WMo2S2Se4 in Cm, two-dimensional structure, 2 layers; optB88-vdW (remark: doubtful); electron band mass: 0.74 mₑ
Ag3CuI4 in P-43m, neutral oxygen interstitial defect (O_i), 32-atom cell, from the pure elements; PBE+D3 (remark: doubtful: it includes the strain energy of another functional's geometry); ΔEf: 0.63 eV
Rh2P in Fm-3m, (111) surface, 9.5 Å film; DFT-PBE; vacuum work function: 4.52 eV
(10-10)-oriented wurtzite magnesia surface, 8.6 Å film; DFT (r2SCAN); average nearest-neighbor distance: 1.915 Å; slab thickness between the outermost nuclei: 6.501 Å; shortest nearest-neighbor distance: 1.879 Å
antifluorite Li2Se in Fm-3m, (111) surface, 13.7 Å film; DFT (LDA); specific surface energy: 0.40 J/m²
Zn2PBr in R3m, sheet, 4 layers; PBE+rVV10L; vacuum work function: 4.15 eV
(0 1 0)-oriented orthorhombic platinum silicide surface, 9.1 Å film; DFT-PBE; specific surface energy: 1.41 J/m²
orthorhombic tridymite (silicon dioxide) in C2221, (1 1 0) slab, 8.8 Å film; DFT (LDA); electron affinity: 4.93 eV; vs measured: SiO2 (amorphous): electron affinity 0.9 eV (300 K, approximate)